Computed values

Ir3Sc2Si4 (space group Cmce, no. 64) was studied in r²SCAN, where its density equals 9.48 g/cm³, its energy above competing phases equals 45 meV/atom, its cohesive energy equals 6.33 eV/atom and its states at Fermi level equals 0.38 per eV per atom.
Within r2SCAN+rVV10, strontium nitride (space group Ia-3, no. 206) is found to have a surface energy of the lowest termination of (001) of 0.80 J/m².
Within DD-r2SCANH with spin-orbit coupling, Cu2PbSiS4 (space group P3221, no. 154) is found to have an excess of the least direct gap over the band gap by DD-r2SCANH of 0.20 eV.
The (321) facet of AuReTa6 (space group Pm-3, no. 200) was studied in r2SCAN+rVV10, where its surface energy equals 3.30 J/m².